Simulation summary

| compound | method | bulk modulus [GPa] |
|---|---|---|
| V2SnC MAX phase | r2SCAN | 138 |